Compound  System  Functional  Remark  Result
low-density a-InGaZnO4 model with ρ = 5.53 g·cm⁻³  In atom (bonded to 4 O; 3.69 Å from the defect) at an O vacancy holding one H (charge +1; as H on metal; the missing O was bonded to 1 In and 2 Zn; nearest metals Zn at 1.5 Å, Zn at 1.6 Å, In at 2.5 Å, Ga at 2.9 Å and Zn at 3.4 Å)  r²SCAN  such values missed their lab check, which had only other elements; a learned potential made the glass  ¹¹⁵In C_Q -206 MHz; electric-field-gradient (EFG) asymmetry η 0.80
amorphous indium gallium zinc oxide with an atomic ratio of In:Ga:Zn = 3:1:1  In atom (bonded to 6 O at 2.11 to 2.29 Å), defect-free, quenched sample 4  LAK on r2SCAN geometries  such values missed their lab check, which had only other elements; a learned potential made the glass  ¹¹⁵In C_Q 128 MHz
In2O3 in the amorphous phase  In atom (with a share of the trapped electrons; neighbours O at 2.07, 2.18, 2.21 and 2.30 Å; nearest metal In at 2.97 Å; 4.66 Å from the defect) at interstitial H (charge -1; as a hydroxyl; nearest metals In at 2.4 Å, In at 2.5 Å, In at 2.6 Å, In at 2.8 Å and In at 3.1 Å)  LAK on r2SCAN geometries  such values missed their lab check, which had only other elements; a learned potential made the glass; the structure isn't a minimum in HSE06; metals trap two of the electrons, and in HSE06 such forms are almost never as stable as charge +1; includes a lasting rearrangement of the glass  ¹¹⁵In C_Q 364 MHz; electric-field-gradient (EFG) asymmetry η 0.62